When the band of the Hf-Cl stretch of Cl bonded to Hf (one mode per cell) at the reacting site before the step (O)2HfCl2* + H2O → (O)2HfCl(OH)* + HCl (earlier: HfCl4 binds at O-H and loses Cl as HCl, then the grafted group loses Cl as HCl to another O-H) on a-SiO2 surface at a coverage of 4.1 OH/nm² (computational cell 1.5 nm² in area) is calculated with HSE06-D3(BJ) (remark: such values missed their lab check in r2SCAN+rVV10; one small patch, and a learned potential made the glass; less sure, as it couples to atoms that were held), the harmonic frequency ω is 397 cm^-1.

When the band of the O-H stretch of hydrogen-bonded OH bonded to two Zn (one mode per cell) at the reacting site before the step O-H* + O-AlCl2* → (O)2AlCl* + HCl (earlier: AlCl3 monomer binds at O-H and loses Cl as HCl) on a-InGaZnO4 surface at a coverage of 6.9 OH/nm² (computational cell 1.2 nm² in area) is calculated with rev-vdW-DF2 (remark: such values missed their lab check in r2SCAN+rVV10; one small patch, and a learned potential made the glass; other bonds also changed, which the equation doesn't show), the harmonic frequency ω is 3457 cm^-1.

We ran GGA-PBEsol on the band of the antisymmetric Si-C stretch of C bonded to four Si (mixed with the bend of SiH bonded to C and two Si; skeletal bend at C bonded to four Si; one mode per cell) at the reacting site after the step SiH2Cl2(g) → SiHCl2* + H* (at the two atoms of one dimer (bare Si and bare C)) on clean Si(001)-(2×1) surface (computational cell 2.4 nm² in area) (remark: the product may have lower forms; less sure, as it couples to atoms that were held) and found that its harmonic frequency ω is 618 cm^-1.